Simulation summary

When LiTl$_{2}$Rh$_{3}$F$_{12}$ (space group R$\bar{3}$m) is calculated with DFT (r2SCAN), the mean net atomic charge of Li from Bader analysis is 0.92 e, the mean net atomic charge of Tl from Bader analysis is 0.91 e, the mean net atomic charge of Rh from Bader analysis is 1.68 e and the mean net atomic charge of F from Bader analysis is -0.65 e.

We ran r²SCAN+U+rVV10 on FeSeCl$_{7}$ (space group P1) and found that its mean net atomic charge of Fe from Bader analysis is 1.61 e, its mean net atomic charge of Se from Bader analysis is 1.35 e and its mean net atomic charge of Cl from Bader analysis is -0.42 e.

We ran r²SCAN+U on Na$_{2}$CoGeO$_{4}$ (space group Pc) and found that its mean net atomic charge of Na from Bader analysis is 0.87 e, its mean net atomic charge of Co from Bader analysis is 1.33 e, its mean net atomic charge of Ge from Bader analysis is 2.41 e and its mean net atomic charge of O from Bader analysis is -1.37 e.

When WNi$_{4}$Pt$_{5}$ (space group P4/mmm) is calculated with DFT (r2SCAN), the mean net atomic charge of W from Bader analysis is 0.98 e, the mean net atomic charge of Ni from Bader analysis is 0.40 e and the mean net atomic charge of Pt from Bader analysis is -0.52 e.

We ran DFT (r2SCAN) on wittichenite-type Cu$_{3}$SbS$_{3}$ and found that its mean net atomic charge of Cu from Bader analysis is 0.48 e, its mean net atomic charge of Sb from Bader analysis is 1.17 e and its mean net atomic charge of S from Bader analysis is -0.87 e.

We ran DFT (r2SCAN) on MoRh$_{4}$Pt$_{3}$ (space group I4/mmm) and found that its mean net atomic charge of Mo from Bader analysis is 1.17 e, its mean net atomic charge of Rh from Bader analysis is -0.02 e and its mean net atomic charge of Pt from Bader analysis is -0.36 e.

We ran r²SCAN+rVV10 on Sn2TeSe2 (space group Immm) and found that its mean net atomic charge of Sn from Bader analysis is 1.00 e, its mean net atomic charge of Te from Bader analysis is -0.51 e and its mean net atomic charge of Se from Bader analysis is -0.74 e.

We ran r²SCAN+U on Mn$_{2}$O$_{3}$F (space group Amm2) and found that its mean net atomic charge of Mn from Bader analysis is 1.98 e, its mean net atomic charge of O from Bader analysis is -1.08 e and its mean net atomic charge of F from Bader analysis is -0.72 e.

When CuCrSnTe4 (space group Imma) is calculated with r²SCAN+rVV10, the mean net atomic charge of Cu from Bader analysis is 0.25 e, the mean net atomic charge of Cr from Bader analysis is 1.03 e, the mean net atomic charge of Sn from Bader analysis is 0.88 e and the mean net atomic charge of Te from Bader analysis is -0.54 e.

We ran r²SCAN+rVV10 on KICl$_{4}$ (space group I4/mcm) and found that its mean net atomic charge of K from Bader analysis is 0.87 e, its mean net atomic charge of I from Bader analysis is 1.19 e and its mean net atomic charge of Cl from Bader analysis is -0.51 e.

We ran DFT (r2SCAN) on C14 TmMg$_{2}$ and found that its mean net atomic charge of Tm from Bader analysis is 0.88 e.

When ScPS (space group Pnma) is calculated with DFT (r2SCAN), the mean net atomic charge of Sc from Bader analysis is 1.77 e, the mean net atomic charge of P from Bader analysis is -0.57 e and the mean net atomic charge of S from Bader analysis is -1.20 e.